{"formula": "ordered BeSn0.5Ge0.5As2", "sg": "I-4", "xc": "DFT-HSE06", "computed direct band gap [eV]": 1.604}
{"formula": "ordered Al0.25Ga0.75O", "sg": "C2", "xc": "DD-r²SCANH", "computed direct band gap [eV]": 4.513}
{"formula": "K2CaCl4", "sg": "C2/m", "case": "(010) in-plane biaxial strain of +2%", "xc": "HSEsol", "computed direct band gap [eV]": 6.281}
{"formula": "Li2TiN2", "sg": "P-3m1", "case": "+2.4% strain applied along the [1-100] axis", "xc": "DFT-HSE06", "computed direct band gap [eV]": 2.429}
{"formula": "AcScTeO6", "sg": "P312", "case": "+2% strain applied along the [0001] axis", "xc": "DFT-HSE06", "computed direct band gap [eV]": 4.887, "total energy per atom referenced to zero strain [meV atom⁻¹]": 2.203, "uniaxial stress (tension positive) [GPa]": 2.436}
{"formula": "GaAl3PAs3", "sg": "Cm", "case": "on the lattice of GaAl3PSb3", "xc": "rMS-RPBEl", "remark": "doubtful: the cell isn't fully relaxed", "computed direct band gap [eV]": 0.684}
{"formula": "ordered Sc0.5In0.25Ga0.25N", "sg": "P2/m", "case": "(001) in-plane biaxial strain of +0.8%", "xc": "rev-vdW-DF2", "computed direct band gap [eV]": 1.819}
{"formula": "ordered Mg0.25Zn0.75Se0.5S0.25Te0.25", "sg": "Cm", "xc": "TPSSh", "computed direct band gap [eV]": 2.012}